Simulation summary

At the DFT-HSE06 level, HgMg3Te4 [P-43m] (at 4 GPa) shows a theoretical lowest direct bandgap of 2.139 eV.
According to DFT-HSE06, OsCs2O2F4 [C2/m] (+2.4% uniaxial strain along [001], other dimensions held) has a theoretical lowest direct bandgap of 3.172 eV.
According to DFT-HSE06, Ca2SSe [P4/mmm] (+1.5% biaxial strain in the (001) plane, other dimensions held) has a theoretical lowest direct bandgap of 3.276 eV.
According to HISS, AlAgSiSe4 [I-4] (+2% uniaxial strain along [001]) has a theoretical lowest direct bandgap of 3.688 eV.